First-principles data

When Ir_Zn (site 5 of 8) in zinc sulfide ZnS (space group #156) (1 in 24) is calculated with r2SCAN+rVV10, the cell spin magnetic moment is 3 μ_B.

When neutral Hᵢ in francium zinc telluride Fr₂ZnTe₂ (space group #15) (30-atom cell, from the pure elements) is calculated with hybrid DFT (HSE06), the defect formation energy is 2.13 eV.

When Pt substituting for Co in CoCuIn (space group Cmcm) (1 in 8) is calculated with PBEsol+DMFT, the maximum dynamically screened moment of a d shell in the paramagnetic state is 0.840 μ_B and the largest instantaneous d-shell magnetic moment is 1.579 μ_B.

We ran DFT-LDA on Sn₃AsTe₂ (space group #2) and found that its D(E) averaged from about 0.4 eV below to about 0.4 eV above EF is 0.440 states/eV per atom.